Formula  Symmetry  System  Functional  Remark  Result
Cs2Pd3Se4  Fmmm  -  r2SCAN and r2SCAN+rVV10  -  high-frequency dielectric constant 6.82; ε_ionic 2.42; index of refraction 2.61; birefringence δ 0.508; sub-gap reflectivity R 0.199; clamped-ion polarisability 40.0 Å³ per formula unit
ordered ZnTe0.5Se0.5  P3m1  -  HSE06+SOC  -  thermoelectric power of the undoped crystal at 600 K with density-of-states scattering -941 uV/K; thermoelectric power of the undoped crystal at 900 K with density-of-states scattering -658 uV/K
(C4H10N2)(C6H6O2)  P-1  -  r2SCAN+rVV10 and r2SCAN  -  wavenumber of the most intense infrared band 2509 cm⁻¹; integrated molar absorption coefficient of the strongest IR band 9912 km/mol; IR intensity summed over all modes 15000 km/mol; highest LO frequency of the IR-active modes 3445 cm⁻¹
YMnGe  Pnma  -  r²SCAN  -  dν/dP of the highest-wavenumber mode 4.5 cm-1/GPa; mode Grüneisen parameter γ of the highest optical phonon 1.61; smallest Gruneisen parameter of phonon modes at 50 cm-1 and above 0.6; incompressibility 82 GPa
Mn1 O4 Pd1  C2/m  600 K  r2SCAN+U+rVV10  -  lattice thermal conductivity (κ_l) along [100] 18 W m⁻¹ K⁻¹; κ_L along b 83 W m⁻¹ K⁻¹; c-axis phonon thermal conductivity k_ph 63 W m⁻¹ K⁻¹
π-erbium orthoborate  -  -  r²SCAN  -  √⟨u²⟩ per Cartesian component for Er at 298 K 0.059 Å; √⟨u²⟩ per Cartesian component for B at 298 K 0.061 Å; √⟨u²⟩ per Cartesian component for O at 298 K 0.069 Å
Au1 Bi1 O2  P2_1/m  -  HSE  -  high-frequency dielectric constant 6.10; index of refraction 2.47; birefringence δ 0.180; sub-gap reflectivity R 0.180; clamped-ion polarisability 10.5 Å³ per formula unit
Ga2 P4 Sr3  C2/c  -  r2SCAN+SOC  -  intrinsic σ/τ along the most conductive axis at 900 K 0.0015 ×10¹⁸ per Ω m s; intrinsic conductivity per relaxation time σ/τ at 900 K along the second most conductive axis 0.00083 ×10¹⁸ per Ω m s; smallest eigenvalue of the σ/τ tensor at zero doping and 900 K 0.00068 ×10¹⁸ per Ω m s
Ag2 As1 Cu1 Se4  I-4  conduction-band electrons  r2SCAN+SOC  The undoped crystal's own electrons and holes change the coefficient by 10 μV/K or more up to 10¹⁹ per cm³ at 300 K, up to 10²⁰ at 600 K and up to 10²⁰ at 900 K, and the second set's often at heavier doping and lower temperature too. Those values hang on the gap, and on giving electrons and holes the same relaxation time. r2SCAN can close a real gap. HSE06 gives these bands a gap of 0.41 eV  highest power factor normalised by the relaxation time at 300 K 4.9 ×10¹⁰ W/(m K² s); highest power factor normalised by the relaxation time at 600 K 14 ×10¹⁰ W/(m K² s); highest power factor normalised by the relaxation time at 900 K 22 ×10¹⁰ W/(m K² s)
potassium pentazolate  Pnma  -  r²SCAN  -  highest LO frequency of the IR-active modes 1258 cm⁻¹
thallium acetylacetonate  Iba2  conduction-band electrons  r2SCAN+SOC  -  S (600 K, doping 1e+18 cm⁻³) -672 uV/K; S (600 K, doping 1e+19 cm⁻³) -474 uV/K; S (600 K, doping 1e+20 cm⁻³) -278 uV/K; S (600 K, doping 1e+21 cm⁻³) -108 uV/K
rubidium hydroxide  Cmc2_1  -  r²SCAN  -  √⟨u²⟩ per Cartesian component for Rb at 298 K 0.152 Å; √⟨u²⟩ per Cartesian component for O at 298 K 0.168 Å; √⟨u²⟩ per Cartesian component for H at 298 K 0.182 Å